At the LAK level, SrYRu2Ge2 (space group P4mm) shows a volume of 22.4 Å³/atom.